Calculated properties

When tetragonal Pd₄Pt₂Au₃Bi (I4/mmm) is calculated with r2SCAN+rVV10, the formation energy is -0.11 eV/atom.
We ran r²SCAN on Ca15Ge7Si2O32 (P1) and found that its formation energy is -2.83 eV/atom.
We ran r²SCAN on TiV2W (Fm-3m) and found that its formation energy is -0.02 eV/atom.
When Y3ThN4 (R-3m) is calculated with r2SCAN+rVV10, the formation energy is -1.96 eV/atom.
When hexagonal Rb₃As₂Cl₉ (P6₃/mmc) is calculated with r²SCAN, the formation energy is -1.48 eV/atom.
When Ni23Ge6Te4 (Amm2) is calculated with r2SCAN+rVV10, the formation energy is -0.24 eV/atom.
We ran r²SCAN on chalcopyrite zinc silicon nitride and found that its formation energy is -0.96 eV/atom.
We ran r²SCAN on rhombohedral Pd₂GaSn₃ (R3̄m) and found that its formation energy is -0.36 eV/atom.
We ran r2SCAN+U on La10Zn6O21 (Fmm2) and found that its formation energy is -3.02 eV/atom.
When monoclinic Hg₈ZnTe₉ (C2) is calculated with r2SCAN+rVV10, the formation energy is -0.18 eV/atom.
We ran r²SCAN on tetragonal Ir₁₉Al₁₄Si₂₈ (I4/mmm) and found that its formation energy is -0.62 eV/atom.
We ran HSEsol on Ag8BiIn8Te7S7At (P1) and found that its formation energy is -0.38 eV/atom.
When BaTi6O13 (P-1) is calculated with r²SCAN, the formation energy is -3.36 eV/atom.
We ran r2SCAN+U on NaCu6O8 (Fm-3m) and found that its formation energy is -0.72 eV/atom.
When trigonal TlTi₂TaS₆ (P3̄1m) is calculated with r²SCAN, the formation energy is -1.32 eV/atom.
When monoclinic CaAlBO₄ (P2₁) is calculated with r²SCAN, the formation energy is -3.10 eV/atom.
We ran r2SCAN0 on monoclinic Lu₆Sc₅AlO₁₈ (Cm) and found that its formation energy is -3.84 eV/atom.
We ran r2SCANh on rhombohedral Ag₁₆BiTa₁₅O₄₈ (R3̄) and found that its formation energy is -2.15 eV/atom.
We ran r²SCAN on orthorhombic Ba₂PtH₄ (Pbcm) and found that its formation energy is -0.67 eV/atom.
When tetragonal lead fluorobromide (P4/nmm) is calculated with r2SCAN+rVV10, the formation energy is -1.88 eV/atom.
We ran r²SCAN on monoclinic NaLiBa₂B₁₂Se₂ (C2/m) and found that its formation energy is -0.61 eV/atom.
We ran HSE06 on VBO4 (I-4) and found that its formation energy is -2.42 eV/atom.
When tetragonal Na₈Ag₃Cd (P422) is calculated with r2SCAN+rVV10, the formation energy is 0.01 eV/atom.
We ran r2SCAN+rVV10 on monoclinic KHf₁₂B₁₆Bi₇ (Pm) and found that its formation energy is -0.77 eV/atom.